crystal  space group  theory  K0 [GPa]
NaGeSbTe3  P3m1  r²SCAN  34